H-covered Si(001)-2×1, with its top two layers of Ge, reaction H* + H* → H2(g) (recombinative desorption) at neighbouring atoms of two dimers in one row (Ge-H and Ge-H), surface cell area 2.36 nm² by transition-state theory on RPBE//r2SCAN+rVV10 (remark: r2SCAN+rVV10 missed its lab check on barriers) → lg(k/s⁻¹) at 400 °C 4.4, lg(k/s⁻¹) at 600 °C 6.7, lg(k/s⁻¹) at 800 °C 8.2, lg(k/s⁻¹) at 1000 °C 9.2
amorphous SiO2 with 4.1 OH groups per square nanometer, reaction O-H* + (O)2GaMe* → (O)3Ga* + CH4 (later ligand exchange; following O-H* + GaMe3 → O-GaMe2* + CH4 and then O-H* + O-GaMe2* → (O)2GaMe* + CH4; the grafted Ga is bonded to two O of the surface), surface cell area 1.45 nm² by transition-state theory on ωB97M-V//r2SCAN+rVV10 with a CCSD(T) cluster correction (remark: r2SCAN+rVV10 missed its lab check on barriers; may be largely strain; one patch of a glass that a learned potential made) → lg(k/s⁻¹) at 100 °C -19.8, lg(k/s⁻¹) at 200 °C -13.1, lg(k/s⁻¹) at 300 °C -8.7, lg(k/s⁻¹) at 400 °C -5.6